Simulation summary

La0.75Gd1.25O3 in Ia-3, cubic, randomly substituted solid solution by DFT-r2SCAN -> average magnitude of the local Gd spin moment (atomic spheres) 6.86 Bohr magnetons
Sr2Cu0.25Pd0.75O3 in Immm, orthorhombic, randomly substituted solid solution by DFT-r2SCAN -> average magnitude of the local Cu spin moment (atomic spheres) 0.51 Bohr magnetons
Mg0.938Ni0.062S in Fm-3m, cubic, randomly substituted solid solution by DFT-r2SCAN -> average magnitude of the local Ni spin moment (atomic spheres) 1.50 Bohr magnetons
Ta2V0.5Co0.5O6 in P4_2/mnm, tetragonal, randomly substituted solid solution by r2SCAN+U -> average magnitude of the local Co spin moment (atomic spheres) 2.63 Bohr magnetons, average magnitude of the local V spin moment (atomic spheres) 2.14 Bohr magnetons
SrTi0.25Ru0.75O3 in Pm-3m, cubic, randomly substituted solid solution by DFT-r2SCAN -> average magnitude of the local Ru spin moment (atomic spheres) 1.11 Bohr magnetons, average magnitude of the local O spin moment (atomic spheres) 0.13 Bohr magnetons
Ni0.667Ca0.333Nb2O6 in Pbcn, orthorhombic, randomly substituted solid solution by r2SCAN+U -> average magnitude of the local Ni spin moment (atomic spheres) 1.71 Bohr magnetons
Zr0.875Mn0.125O2 in P2_1/c, monoclinic, randomly substituted solid solution by DFT-r2SCAN -> average magnitude of the local Mn spin moment (atomic spheres) 2.52 Bohr magnetons
Ti0.5V3.5O7 in P1, random alloy by r2SCAN+U -> average magnitude of the local V spin moment (atomic spheres) 1.22 Bohr magnetons, average magnitude of the local Ti spin moment (atomic spheres) 0.06 Bohr magnetons
Pb0.5Rh0.5O2 in P4_2/mnm, tetragonal, randomly substituted solid solution by DFT-r2SCAN -> average magnitude of the local Rh spin moment (atomic spheres) 0.48 Bohr magnetons, average magnitude of the local O spin moment (atomic spheres) 0.10 Bohr magnetons
V0.25Fe0.75 in Im-3m, cubic, randomly substituted solid solution by DFT-r2SCAN -> average magnitude of the local Fe spin moment (atomic spheres) 2.58 Bohr magnetons, average magnitude of the local V spin moment (atomic spheres) 1.32 Bohr magnetons
LaCu0.875Al0.125O3 in R-3c, rhombohedral, randomly substituted solid solution by DFT-r2SCAN -> average magnitude of the local Cu spin moment (atomic spheres) 0.74 Bohr magnetons
Ni0.875Zn0.125WO4 in P2/c, monoclinic, randomly substituted solid solution by r2SCAN+U -> average magnitude of the local Ni spin moment (atomic spheres) 1.70 Bohr magnetons